Simulation summary

We ran DFT-r2SCAN on Ca2ScNi3As4 [P-4m2] and found that its plasma frequency is 2.75 eV, its rms Fermi velocity is 3.64 ×10⁵ m/s, its resistivity times mean free path is 27.8 ×10⁻¹⁶ Ω m², its lowest plasma frequency is 1.14 eV, its highest plasma frequency is 3.27 eV and its resistivity times mean free path along best axis is 20.5 ×10⁻¹⁶ Ω m².
When RhRuTe4 [P2_1/c, monoclinic] is calculated with DFT-r2SCAN, the plasma frequency is 2.59 eV, the rms Fermi velocity is 3.07 ×10⁵ m/s, the resistivity times mean free path is 24.3 ×10⁻¹⁶ Ω m², the lowest plasma frequency is 2.26 eV, the highest plasma frequency is 2.75 eV and the resistivity times mean free path along best axis is 22.1 ×10⁻¹⁶ Ω m².